{"compound": "V3SnO8", "space_group": "P2, monoclinic", "method": "rSCAN", "mean density of states in a window of roughly ±0.4 eV centred on EF [states/eV per atom]": 0.286, "spin polarization around the Fermi energy [%]": 99.69, "largest single-site spin moment (m_max) [μB]": 1.167}
{"compound": "Ni2AuSn4", "space_group": "R-3m, rhombohedral", "method": "DFT (r2SCAN)", "mean density of states in a window of roughly ±0.2 eV centred on EF [states/eV per atom]": 0.348}
{"compound": "V7Mo", "space_group": "P4/mmm, tetragonal", "method": "AM05", "volume per atom [Å^3/atom]": 13.3}
{"compound": "double perovskite LiLa2RuO6", "method": "r2SCAN+rVV10", "magnetization M [μ_B/atom]": 0.30}
{"compound": "CoNiCuAl2", "space_group": "P3m1, trigonal", "system": "at a pressure of 9 GPa", "method": "DFT (r2SCAN)", "mean density of states in a window of roughly ±0.2 eV centred on EF [states/eV per atom]": 0.511}
{"compound": "Ba3O", "space_group": "Cmme", "method": "hybrid DFT (HSE06)", "min. optical phonon freq. at Γ (imag. as negative) [cm^-1]": 29.60}
{"compound": "Al4B3P3As4", "space_group": "R3m, rhombohedral", "method": "DFT-PBEsol", "theoretical smallest direct gap [eV]": 0.450}
{"compound": "NiAl2Cu3", "space_group": "Pmmm, orthorhombic", "method": "rMS-RPBEl", "remark": "doubtful: it includes the strain energy of another functional's geometry", "E_f [eV/atom]": -0.34}